Calculated properties

When the etch step *AlCl2 + HCl(g) → *AlCl2-Cl + H (on 1 Cl) (HCl splitting its H-Cl bond; once the site has reacted with 2 HCl) on clean α-Al2O3(1-102) surface (1.22 nm² cell) is calculated with HSE06-D3(BJ)//r2SCAN+rVV10, the calculated pre-reaction bandgap of the thin slab with surface states is 5.81 eV, the pre-reaction highest occupied energy level of the slab with respect to vacuum is -7.75 eV, the LUMO level of the slab before the etch step (E_vac = 0) is -1.94 eV and the calculated gap between the highest occupied and lowest unoccupied levels of the thin slab at the TS, including surface states is 5.82 eV.
We ran HSE06-D3(BJ)//r2SCAN+rVV10 on the reaction O-SiH(NMe2)2* + MeOH → O-SiH(NMe2)(OMe)* + HNMe2 (co-reactant's ligand exchange; following O-H* + SiH(NMe2)3 → O-SiH(NMe2)2* + HNMe2; the grafted Si is bonded to one O of the surface) on α-cristobalite SiO2(101) with 4.9 single silanols per nm² (1.63 nm² cell) and found that its calculated pre-reaction bandgap of the thin slab with surface states included is 5.27 eV, its vacuum-aligned highest occupied eigenvalue of the initial slab is -6.13 eV, its vacuum-aligned lowest empty level of the slab before the surface reaction is -0.86 eV, its calculated electronic gap of the thin slab model with its surface states following the reaction and release of any volatile product is 5.48 eV, its highest occupied level of the slab relative to the vacuum level after the reaction and removal of any gaseous product is -6.36 eV and its E_LUMO of the reacted slab vs. vacuum (any gas-phase product removed) is -0.88 eV.
We ran HSE06-D3(BJ)//r2SCAN+rVV10 on the etch step (*N)2(*NH)Si(OCH3) + HCl(g) → (*N)2(*NH)SiCl + CH3OH(g) (HCl replacing OCH3) on (0001) face of beta-Si3N4 carrying 6.0 NH2 and 6.0 NH groups per square nanometer (1.50 nm² cell) and found that its calculated pre-reaction bandgap of the thin slab with surface states is 4.23 eV, its pre-reaction highest occupied energy level of the slab with respect to vacuum is -4.88 eV, its LUMO level of the slab before the etch step (E_vac = 0) is -0.65 eV, its calculated E_LUMO − E_HOMO of the reacted thin slab (surface states counted, any gas product removed) is 4.36 eV, its highest occupied energy level of the slab relative to vacuum after the reaction step and removal of any gaseous product is -5.13 eV and its E_LUMO − E_vac of the slab (after the step, any gaseous product desorbed) is -0.77 eV.
When the reaction OH* + aniline → NHPh* + H2O (surface group's replacement) on OH-functionalized amorphous InGaZnO4 (6.9 groups/nm²) (1.16 nm² cell) is calculated with HSE06-D3(BJ)//r2SCAN+rVV10 (remark: one patch of a glass that a learned potential made; other bonds change too), the calculated electronic gap of the thin slab model with its surface states following the reaction and release of any volatile product is 1.91 eV, the highest occupied level of the slab relative to the vacuum level after the reaction and removal of any gaseous product is -5.37 eV and the E_LUMO of the reacted slab vs. vacuum (any gas-phase product removed) is -3.46 eV.